[LAK on r²SCAN geometries] non-crystalline In-Ga oxide of metal composition In:Ga = 2:1, In atom (bonded to 6 O; 3.89 Å from the defect) at an O vacancy (charge +2; the missing O was bonded to 2 In and 1 Ga; nearest metals In at 2.2 Å, In at 2.2 Å, Ga at 2.9 Å, In at 3.1 Å and Ga at 3.2 Å) (remark: such values missed their lab check, which had only other elements; a learned potential made the glass): quadrupole coupling C_Q of ¹¹⁵In = -391 MHz